HSE06 on r2SCAN geometries gives an O atom (neighbours In at 2.05 Å (which has 5 O), In at 2.05 Å (4 O), In at 2.19 Å (6 O); 3.08 Å from the defect) at an O vacancy with one H 2.4 Å away (charge 0; as H on metal; the missing O was bonded to 2 In and 1 Zn; the metals nearest to the vacant site are In at 1.9 Å, In at 2.3 Å, Zn at 2.4 Å, In at 3.2 Å and Zn at 3.3 Å) in a-InGaZnO4 at a low density of 5.53 g/cm³ (remark: a learned potential made the glass; this form is never the stable one in HSE06) a s-like net spin within the atom's PAW radius of 0.005 electrons and a p-orbital spin population in the atom's PAW sphere of 0.082 electrons. HSE06 on r2SCAN geometries gives an In atom (neighbours O at 2.08, 2.12, 2.22, 2.26 and 2.34 Å; nearest metal Ga at 2.98 Å; 3.16 Å from the defect) at an O vacancy holding one H (charge 0; as H on metal; the missing O was bonded to 2 In and 1 Ga; nearest metals Ga at 2.0 Å, In at 2.1 Å, In at 2.2 Å, In at 3.2 Å and Zn at 3.3 Å) in amorphous oxide with a metal composition of In:Ga:Zn = 1:2:1 (remark: a learned potential made the glass; it may ionize in a larger cell; this form is never the stable one in HSE06) a s-like net spin within the atom's PAW radius of 0.039 electrons, a p-orbital spin population in the atom's PAW sphere of 0.017 electrons and an on-site d spin population (PAW sphere) of 0.004 electrons.